Simulation summary

PbNbNO2 in P4/mmm, at 3 GPa by DFT-HSE06 => calculated direct band gap 0.573 eV
GaSF in Amm2 by AK13 => calculated direct band gap 4.259 eV
HfSi5N8 in I-4 by DFT-HSE06 => calculated direct band gap 4.842 eV
C₂₂H₁₂S₄ in P-1, at 2 GPa by SCC-DFTB+LJ (tight binding) => calculated direct band gap 1.668 eV
BSiPN₄ in R3 by HSE03 => calculated direct band gap 5.851 eV
C₁₈H₁₀Cl₂ in P-1 by HISS => calculated direct band gap 1.957 eV, mh* (harmonic average over directions) 3.305 mₑ
β-tetrathiafulvalene (C₆H₄S₄) by HSE06+D3(BJ) (remark: doubtful: the cell isn't fully relaxed) => calculated direct band gap 2.671 eV, mh* (harmonic average over directions) 2.402 mₑ
stibnite Sb₂S₃ in Pnma by TM => calculated direct band gap 1.444 eV; vs experiment: smallest direct gap 1.72 eV (single crystal, direct, optical absorption)